DFT-PBEsol predicts that a (010) film of ZrO2 (zirconium(IV) oxide) (about 8 Å thick, with W for the outermost Zr) has an ionization potential of 5.56 eV. DFT-PBEsol gives a sheet of GaSe (gallium monoselenide) an ionization potential of 5.88 eV. DFT-PBE predicts that the (010) surface of ZrTiS4 (space group P21/m) (5.5 Å film) has an ionization potential of 6.12 eV. DFT-PBE gives a (11-20) film of ordered Ga0.5Al0.5As (about 10 Å thick ({110} on the underlying cubic axes)) an ionization potential of 5.14 eV. vdW-DF-cx gives a (110) slab of ordered Sc0.5In0.5N (space group No. 123) (11.4 Å film) an ionization potential of 3.92 eV. PBE0@PBE predicts that a (100) slab of Zn3S2Se (space group No. 44) (7.7 Å film) has an ionization potential of 7.10 eV. PW91 predicts that a (0001) slab of alpha-quartz silicon(IV) oxide (space group No. 152) (5.5 Å film) has an ionization potential of 8.33 eV. In experiments on SiO2 (amorphous), the ionisation energy is 9.4 eV. HSE06@PBE gives a sheet of 4H-SnS2 (space group P63mc) (1 layer) an ionization potential of 7.32 eV. In the lab, SnS2 (P-3m1) shows an ionisation energy of 6.44 eV (single crystal, 300 K, slight surface contamination, possible band bending, XPS). PBE+D3(BJ) predicts that a sheet of ZnPS3 (space group No. 12) (2 layers) has an ionization potential of 6.00 eV. HSE06@PBE predicts that the (100) surface of CdHgS2 (space group Pmn21) (4.2 Å film) has an ionization potential of 6.57 eV. DFT-HSE06 gives a sheet of Sb2SeTe2 (space group No. 160) (1 layer) (remark: doubtful) an ionization potential of 5.64 eV. DFT-PBEsol gives a (100) slab of Pb6S5Se (space group No. 12) (12.6 Å film) an ionization potential of 4.49 eV. HSE06@PBE predicts that a (010) film of BaSnS2 (about 12 Å thick, with Sr for the outermost Ba) has an ionization potential of 4.41 eV. RPBE+D3 predicts that a (110) slab of LiGaO2 (lithium metagallate) (space group No. 123) (8.5 Å film) has an ionization potential of 5.55 eV. HSE06@PBE gives a (100) slab of ordered GaP0.5As0.5 (space group No. 12) (6.6 Å film) an ionization potential of 5.82 eV. DFT-PBEsol predicts that a (11-20) slab of In2AlSb2As (space group No. 156) (8.9 Å film) has an ionization potential of 4.79 eV.